First-principles data

In6Cu7 (R-3m), Zn replacing In (Zn(In)) (16-fold site), 1 in 24 by r2SCAN+SOC (remark: doubtful: it includes the strain energy of another functional's geometry) -> substitutional energy -0.23 eV
Mo6W3NbTa2 (Immm) by PET-OMat-S (machine-learned potential) -> frequency of the lowest Γ-point optical mode (negative values denote imaginary frequencies) 118.1 cm-1
Ta2Se (P4/nmm), N replacing Se (N(Se)), 1 in 8 by rev-vdW-DF2 -> DOS near E_F (about ±0.4 eV) 0.498 states/eV per atom
Ni2PtFe2Mn(1 1 0) slab (P4mm), 5.6 Å film by HISS (remark: not the ground state) -> calculated VBM–CBM gap 0.00 eV
Ga4In2P5As (P3m1), Cd replacing Ga (Cd(Ga)) (site 2 of 4), 1 in 16 by r2SCAN+rVV10 (remark: doubtful) -> total spin moment per cell 0.332 Bohr magnetons, largest local spin magnetic moment μ_spin 0.035 Bohr magnetons
PtSSe (P-3m1) by DFT (LDA) -> DOS near E_F (about ±0.4 eV) 0.225 states/eV per atom
Sb2AsS2 (C2/m) by r2SCAN+rVV10 -> lattice constant a 10.89 Å, b 3.952 Å, c lattice constant 12.54 Å, conventional unit-cell parameter β 114.6 degrees
HgCu2SiS2Se2 (C2), vanadium replacing Si, 1 in 4 by mTASK -> total spin moment per cell 1 Bohr magnetons, largest local spin magnetic moment μ_spin 1.897 Bohr magnetons
TlSr(1 1 0) slab (Pm-3m), 17.0 Å film by PBEsol+D3(BJ) (remark: doubtful: it includes the strain energy of another functional's geometry) -> E_surf 0.83 J/m²
CuRh5Fe4 (P4/mmm) by PET-OMat-S (machine-learned potential) -> elastic tensor component C44 106.0 GPa, Poisson's ratio from the Hill-averaged bulk and shear moduli 0.337, polycrystalline longitudinal elastic wave velocity v_l 5.173 km/s, v_t (polycrystal) 2.564 km/s, elastic Debye temperature θ_D 360.3 K
NiCo3Yb2Si4 (C222) by DFT-r2SCAN (remark: 4f levels left out) -> calculated VBM–CBM gap 0.00 eV
LaScNi2Sn2 (P-3m1) by DFT-HSE06 -> DOS near E_F (about ±0.4 eV) 0.367 states/eV per atom, shear modulus (VRH average) 50.31 GPa, Young's modulus (Voigt–Reuss–Hill average) 127.7 GPa, elastic tensor component C11 181.7 GPa, elastic tensor component C12 81.77 GPa, elastic tensor component C13 44.31 GPa
CuRh4(10-11) slab (R-3m), 4.6 Å film by HSE12s -> work function 4.92 eV
Ga2V8C3N3 (P-3m1), B replacing C (B(C)) (site 1 of 2), 16.7% B by DFT-HSE06 -> DOS near E_F (about ±0.4 eV) 0.411 states/eV per atom
Sr3SSe2 (Immm) by MACE-MPA-0+D3(BJ) (machine-learned potential) -> formation energy -2.20 eV/atom
Au5Cr (Cmmm), Fe replacing Cr (Fe(Cr)), 1 in 4 by DFT-PBEsol (remark: doubtful: it relaxed to a cell whose proportions differ from the given one's by over 8%) -> DOS near E_F (about ±0.4 eV) 0.505 states/eV per atom, spin polarization P close to the Fermi level 25.64 %, total spin moment per cell 1.172 Bohr magnetons, largest local spin magnetic moment μ_spin 3.647 Bohr magnetons
CrIr2 (Cmcm), (001) surface, 10.6 Å film by DFT-PBEsol -> E_surf 2.96 J/m²
MgLa3AlS7 (P63), Br substituting for S (site 3 of 3), 1 in 14 by DFT-HSE06 (remark: doubtful) -> total spin moment per cell 0.250 Bohr magnetons, largest local spin magnetic moment μ_spin 0.042 Bohr magnetons
ZnSc6Te2 (P-62m), Ti replacing Sc (Ti(Sc)) (12-fold site), 1 in 18 by DFT-PBEsol -> DOS near E_F (about ±0.4 eV) 1.121 states/eV per atom
Ga2In5As7 (P1), Ge replacing As (Ge(As)) (site 7 of 7), 1 in 14 by DFT-r2SCAN -> substitutional energy 1.35 eV
ScSrPO (Pmc21), S replacing O (S(O)), 1 in 8 by DFT-HSE06 -> calculated widest gap in the density of states around E_F 2.025 eV, calculated HOMO-LUMO gap 2.025 eV
PtSmSi (I41md) by TASK -> total magnetic moment per atom 1.88 μB per atom
GaFe2CrC (P4/mmm), neutral C-site vacancy (V(C)), 30-atom cell by DFT-r2SCAN -> DOS near E_F (about ±0.4 eV) 0.668 states/eV per atom, spin polarization P close to the Fermi level -28.31 %, total spin moment per cell 40.57 Bohr magnetons, largest local spin magnetic moment μ_spin 2.572 Bohr magnetons
PtFeMnTi(1 1 0) slab (F-43m), 6.4 Å film by PET-OMat-S (machine-learned potential) -> E_surf 1.91 J/m²